Computed values

DFT-HSE06 predicts that Cu2NiO2 (P-3m1, trigonal) has a mean atomic volume of 10.1 A^3/atom.

DFT-r2SCAN predicts that Sn3Si4Ge2C3 (Cm, monoclinic) has a mean atomic volume of 18.5 A^3/atom.

DFT-PBEsol predicts that V2CuSi (P4/mmm) (remark: doubtful) has an average band velocity magnitude at EF of 3.687 10⁵ m/s and a c-axis resistivity–mean free path product of 13.07 10⁻¹⁶ Ω m².

DFT (LDA) gives Cd3MgS2Se2 (R3m) a mean atomic volume of 25.1 A^3/atom.

DFT-PBEsol predicts that Rb2NaRhBr6 (P-3m1, trigonal) has a static dielectric constant of 6.9.

DFT (LDA) predicts that Na2LaYTe4 (P2/m, monoclinic) has a calculated band gap of 1.12 eV.

rigid-ion Morse (force field) gives ordered ZnSn0.5Si0.5O3 (R3, rhombohedral) (biaxially strained by +1.2% in the (11-20) plane) an elastic strain energy of 3.191 meV per atom and a mean in-plane stress (negative in compression) of 4.224 GPa.

HSE06+BSE predicts that KGa2F7 (Cmmm, orthorhombic) has a binding energy of the first direct exciton of 1.171 eV, an energy of the lowest optically active exciton of 5.378 eV and a real part of the complex refractive index at 589 nm with excitonic effects of 1.567.